- Mg3IrAg2In3 (space group P-62m): DFT (r2SCAN) density of states at the Fermi level with spin-orbit coupling 0.28 per eV per atom
- SrPd4Bi (space group F-43m): DFT (r2SCAN) density of states at the Fermi level with spin-orbit coupling 0.75 per eV per atom